[LAK on r²SCAN geometries] amorphous gallium-zinc oxide (1:1 Ga:Zn), metal with a share of the trapped electrons at an O vacancy (charge 0) (remark: such values missed their lab check; a learned potential made the glass): magnitude of the ⁶⁷Zn quadrupole coupling constant C_Q, averaged over 5 sites where the metal is Zn = 19.2 MHz, lowest absolute value of C_Q(⁶⁷Zn) across 5 Zn-occupied sites = 16.1 MHz, greatest magnitude of C_Q = e²qQ/h for ⁶⁷Zn among 5 sites where the species is Zn = 20.8 MHz, 1σ scatter of absolute ⁶⁷Zn C_Q values over 5 sites occupied by Zn = 1.9 MHz, ⁷¹Ga nuclear quadrupole coupling constant C_Q (mean absolute value, 10 sites with Ga in that position) = 22.5 MHz, absolute ⁷¹Ga C_Q (lowest of 10 sites where that metal is Ga) = 11.3 MHz
[r²SCAN+rVV10] W on Hf's site in free-standing monolayer 1T-HfSe2 (remark: not checked against measurements): formation energy when neutral (from bcc W and hcp Hf) = 4.41 eV
[r²SCAN on HSE06 geometries] cubic carbon (space group Fd-3m, cubic), H(i)-V(C) complex, charge -1, spin 1, about C3v symmetry, nucleus: C with 4 C at 1.49 to 1.55 Å, 1.49 Å from the atom with the most spin, mean of 3 alike (remark: in a test radical the isotropic part was over 25% off the all-electron value): isotropic HFCC for ¹³C = -10.3 MHz, ¹³C anisotropic hyperfine parameter b (A∥ = a + 2b) = 0.67 MHz
[PBEsol + defect scattering theory] NbSi2 (space group P6222), interstitial N (remark: not checked against measurements): average residual resistivity per at.% over crystal directions, dilute limit = 48.6 μΩ cm per at.%
[r²SCAN+rVV10] ZrO2 in the tetragonal P42/nmc phase, coherent with the (001) plane of the polar phase at -2% biaxial strain, in its own most stable orientation (remark: not checked against measurements): average ion-clamped dielectric constant ε∞ = 5.13
[RPBE + dilute-defect thermodynamics] Mo3Al (space group Pm-3n), 0.2 at.% excess Al (remark: the same calculation in r2SCAN missed its lab check on diffusion in compounds; a lower path may exist): effective activation energy for divacancy-mediated diffusion at 300 °C (formation + migration) = 7.99 eV
[DFT (r2SCAN)] amorphous In-Ga-Zn oxide (In:Ga:Zn = 3:1:2), O atom (bonded to 2 In and 1 Ga; 3.23 Å from the defect) at an O vacancy (charge +2; the missing O was bonded to 2 In and 1 Zn; nearest metals Zn at 2.0 Å, In at 2.3 Å, In at 2.6 Å, Ga at 3.2 Å and Zn at 3.3 Å) (remark: not checked against measurements; a learned potential made the glass; without the cell's charged background, about 0.2 eV higher per unit of positive charge; with the core hole its sign may differ): O 1s binding energy shift in the initial-state approximation, relative to the O mean in the pristine film = 0.49 eV, ΔEB(O 1s, initial state) with respect to the same site in the defect-free cell = 0.16 eV
[DFT (r2SCAN)] amorphous indium-zinc oxide (1:2 In:Zn), O atom (bonded to 1 In and 3 Zn; 3.08 Å from the defect) at interstitial H (charge -1; as H on metal; nearest metals Zn at 1.6 Å, In at 2.0 Å, Zn at 2.3 Å, Zn at 2.8 Å and In at 3.3 Å) (remark: not checked against measurements; a learned potential made the glass; usually not the lowest form at this charge; without the cell's charged background, about 0.2 eV higher per unit of positive charge; with the core hole its sign may differ): O 1s binding energy shift in the initial-state approximation, relative to the O mean in the pristine film = -0.19 eV, ΔEB(O 1s, initial state) with respect to the same site in the defect-free cell = 0.10 eV